Crystal & Space group & Method & Remark & Formation energy from the elements [eV atom⁻¹] \\
\hline
μ-Nb₆Ni₇ & - & vdW-DF2 & doubtful: it includes the strain energy of another functional's geometry & -0.15 \\
Sb₃AsS₆ & Pmc2₁ & SevenNet-l3i5+D3(BJ) (machine-learned potential) & - & -0.34 \\